DFT results

* orthorhombic ZrCoSi(100) slab in Pnma, #62, slab thickness = 12.8 Å: vdW-DF-cx density of states N(E) averaged over approximately EF ± 0.2 eV 0.759 states/eV per atom
* Zr4AgZn in P4/mmm: BEEF-vdW density of states N(E) averaged over approximately EF ± 0.2 eV 0.862 states/eV per atom
* TaNbGe in Pnma, (001) surface, 4.2 Å film: BEEF-vdW density of states N(E) averaged over approximately EF ± 0.2 eV 0.599 states/eV per atom
* NbRh in Pmma, (110) surface, 7.8 Å film: HSEsol density of states N(E) averaged over approximately EF ± 0.2 eV 0.535 states/eV per atom
* LaYInGa in F-43m, (110) surface, 10.5 Å film: optB86b-vdW density of states N(E) averaged over approximately EF ± 0.2 eV 0.802 states/eV per atom
* hexagonal HfNb2WN4(11-20) slab in P-6m2, #187, slab thickness = 5.9 Å: r²SCAN+SOC density of states N(E) averaged over approximately EF ± 0.2 eV 0.523 states/eV per atom
* Pd3Se in Cmcm: GGA-PBEsol density of states N(E) averaged over approximately EF ± 0.2 eV 0.422 states/eV per atom
* dihafnium silicide, (100)-oriented film, ~10 Å thick: r²SCAN density of states N(E) averaged over approximately EF ± 0.2 eV 0.641 states/eV per atom
* MoPt5 in P-62m, (10-10) surface, 12.4 Å film: GGA-PBEsol density of states N(E) averaged over approximately EF ± 0.2 eV 1.109 states/eV per atom
* tetragonal SrMnRhGe2 in I-4m2, #119: HSE06 density of states N(E) averaged over approximately EF ± 0.2 eV 0.377 states/eV per atom, spin polarization ratio near the Fermi energy 26.72 %, largest atomic spin magnetic moment 3.859 Bohr magnetons
* tetragonal MgGa2Al2(100) slab in I4/mmm, #139, slab thickness = 8.2 Å: PBEsol+D3 (remark: doubtful) density of states N(E) averaged over approximately EF ± 0.2 eV 0.368 states/eV per atom
* LuAu3, (100)-oriented film, thickness ≈ 7 Å, Ag substituted for the outermost Au: r²SCAN density of states N(E) averaged over approximately EF ± 0.2 eV 0.352 states/eV per atom
* monoclinic Au2Ag3(001) slab in C2/m, #12, slab thickness = 4.5 Å: GGA-PBEsol density of states N(E) averaged over approximately EF ± 0.2 eV 0.234 states/eV per atom
* monoclinic WIr3Co2(110) slab in C2/m, #12, slab thickness = 10.1 Å: GGA-PBEsol density of states N(E) averaged over approximately EF ± 0.2 eV 1.290 states/eV per atom, spin polarization ratio near the Fermi energy -27.73 %, largest atomic spin magnetic moment 1.756 Bohr magnetons
* CaLaPd4Ge2 in P-6m2, (11-20) surface, 8.7 Å film: GGA-PBEsol density of states N(E) averaged over approximately EF ± 0.2 eV 0.719 states/eV per atom
* trigonal AuInSb in P3m1, #156: r²SCAN density of states N(E) averaged over approximately EF ± 0.2 eV 0.514 states/eV per atom, average electron speed at the Fermi level 10.05 10⁵ m/s
* YRhIn in P-62m: GGA-PBEsol density of states N(E) averaged over approximately EF ± 0.2 eV 0.663 states/eV per atom
* Zr3IrRh2Zn3 in P-62m, (10-10) surface, 18.8 Å film: r²SCAN+SOC density of states N(E) averaged over approximately EF ± 0.2 eV 0.698 states/eV per atom
* Sc3In2Se6, (010) film, about 12 Å thick (on the ordered crystal's own axes): GGA-PBEsol density of states N(E) averaged over approximately EF ± 0.2 eV 0.301 states/eV per atom
* HfTa2Mn3, (110)-oriented film, ~9 Å thick: GGA-PBEsol density of states N(E) averaged over approximately EF ± 0.2 eV 0.925 states/eV per atom, spin polarization ratio near the Fermi energy -33.81 %, largest atomic spin magnetic moment 1.691 Bohr magnetons
* NbRhPt3 in Cmcm: r²SCAN density of states N(E) averaged over approximately EF ± 0.2 eV 0.766 states/eV per atom
* hexagonal YbPt2B(11-20) slab in P6222, #180, slab thickness = 8.9 Å: GGA-PBEsol density of states N(E) averaged over approximately EF ± 0.2 eV 4.403 states/eV per atom
* trigonal Co2Ag in P-3m1, #164: HISS density of states N(E) averaged over approximately EF ± 0.2 eV 0.177 states/eV per atom, spin polarization ratio near the Fermi energy 8.38 %, largest atomic spin magnetic moment 2.269 Bohr magnetons
* tetragonal BaCa(100) slab in P4/nmm, #129, slab thickness = 9.3 Å: HISS density of states N(E) averaged over approximately EF ± 0.2 eV 1.033 states/eV per atom